First-principles data

Q: What does r2SCAN meta-GGA give for an O vacancy with added H and F near the interface of amorphous SiO2 on amorphous InGaZnO4 (model 2) (2.3 Å into the amorphous InGaZnO4 from interface 1) (remark: one site in one model; the defect moves or rebonds away from this site; an unsure charge correction; a lower structure may be missing; not checked against measurements)?
A: The binding energy (positive if bound) relative to a free H atom and a free F atom (charge +2 before and after) is 6.77 eV, the binding energy (positive if bound) relative to a free H atom and a free F atom (Fermi level at the VBM of amorphous InGaZnO4) is 6.77 eV, the binding energy (positive if bound) relative to a free H atom and a free F atom (Fermi level at mid-gap of amorphous InGaZnO4) is 6.77 eV and the binding energy (positive if bound) relative to a free H atom and a free F atom (Fermi level at the CBM of amorphous InGaZnO4) is 6.77 eV.

Task: estimate the HISS result for V_O with H and F added, near the amorphous Al2O3/amorphous InGaZn4O7 interface (0.2 angstroms inside the Al2O3 (amorphous) from interface 1) (remark: one site in one model; a nearby site is lower; a lower state of another sort isn't counted; not checked against measurements).
Answer: binding energy (positive if bound) relative to a free H atom and a free F atom (charge +1 before and after) 6.03 eV

Task: estimate the HISS result for V_O with H and F added, near the amorphous HfO2/amorphous In3GaZn2O8 interface (0.5 angstroms inside the In3GaZn2O8 (amorphous) from interface 1) (remark: one site in one model; a lower structure may be missing; not checked against measurements).
Answer: binding energy (positive if bound) relative to a free H atom and a free F atom (charge +2 before and after) 8.74 eV, binding energy (positive if bound) relative to a free H atom and a free F atom (Fermi level at the VBM of amorphous In3GaZn2O8) 8.74 eV and binding energy (positive if bound) relative to a free H atom and a free F atom (Fermi level at mid-gap of amorphous In3GaZn2O8) 8.74 eV